Computed values

| Compound | Symmetry | System | Theory | Remark | Result |
|---|---|---|---|---|---|
| gamma-zirconium monohydride(101) slab | - | 10.8 Å film | WC | - | density of states within about 0.2 eV of the Fermi level 0.781 states/eV per atom |
| rhombohedral Pt₂Te₃ | R3̄m | Sn_Pt center (next to 6 Te), 1 in 16 | DFT-PBEsol | - | substitution energy 1.15 eV |
| monoclinic Ga₂TeSe | P2/m | - | HSE06+D3 | - | mean distance from Se to its 3 nearest neighbours 2.485 Å |
| cubic ZrAgZn₂ | Fm3̄m | Mg_Zn center, 1 in 16 | BLYP | - | density of states within about 0.4 eV of the Fermi level 0.441 states/eV per atom |
| orthorhombic CaPtSi(010) slab | Pnma | 4.3 Å film | r2SCAN+SOC | doubtful: it includes the strain energy of another functional's geometry | surface energy 0.93 J/m2 |
| tetragonal NbPt₅Pd₂ | I4/mmm | Ta_Nb center, 1 in 5 | DFT-PBEsol | - | density of states within about 0.4 eV of the Fermi level 0.855 states/eV per atom |
| Nb3MoRu2 | P4/mmm | - | DFT-PBEsol | - | shear modulus (Hill average) 77.66 GPa; Young's modulus (Hill average) 210.8 GPa; elastic constant C11 336.0 GPa; elastic constant C12 220.3 GPa; elastic constant C13 180.0 GPa; elastic constant C33 380.5 GPa |
| triclinic InSb₅Te₉ | P1 | neutral V_Te center (site 3 of 9), 30-atom cell, from the pure elements | rVV10 | - | defect formation energy 1.52 eV |